Relaxed structures from a DFT study of the aqueous cleavage of the Si-N bond of Si(NHSiH3)2F-NHSiH3 (a cluster model of silicon nitride) by water (helped by H3PO4); 3 further explicit waters

They can include metastable forms and fragments. Learned potentials proposed many of the starting structures.

An intermediate (1 F, 23 H, 3 N, 8 O, 1 P and 4 Si atoms, singlet), relaxed in B3LYP-D4 in a continuum of water:
40
pbc="F F F"
F -0.395 2.607 -0.273
Si 0.074 0.965 0.017
N 0.644 0.832 -1.595
Si 0.551 2.038 -2.832
N -1.53 0.606 0.578
Si -2.687 1.79 1.118
N 1.252 1.631 1.314
Si 1.217 0.862 2.963
O 3.795 0.975 0.299
O 1.14 -2.278 -1.349
P 1.534 -1.859 0.123
O 3 -1.621 0.191
O 0.641 -0.662 0.516
O 1.122 -3.027 1.094
O -2.748 -0.425 -1.86
O -1.42 -2.743 -1.641
O -1.452 -3.401 1.027
H -2.341 0.005 -1.071
H 1.14 1.436 -4.057
H -0.841 2.447 -3.153
H 1.321 3.266 -2.509
H -1.635 -0.312 1.008
H -2.117 2.756 2.092
H -3.777 1.04 1.793
H -3.271 2.551 -0.012
H 2.227 1.494 0.935
H -0.16 0.425 3.246
H 1.637 1.923 3.903
H 2.18 -0.252 2.963
H 4.499 1.061 0.959
H 3.599 0.005 0.252
H 0.156 -2.458 -1.503
H 0.119 -3.194 1.135
H 1 -0.071 -1.903
H -2.477 0.124 -2.612
H -1.919 -2.701 1.511
H 1.133 2.648 1.389
H -1.688 -3.385 -2.315
H -1.936 -1.908 -1.818
H -1.586 -3.189 0.071
